First-principles data

Calculations on HfCp2Cl2 adsorbed on amorphous SiO2 with 4.1 Si-CH3 per nm² (adsorbed as the whole molecule, 0.69 per square nanometre) with r²SCAN+rVV10 (remark: not checked against measurements; one small patch, and a learned potential made the glass) yield a binding energy to the surface (negative if bound) of -0.69 eV.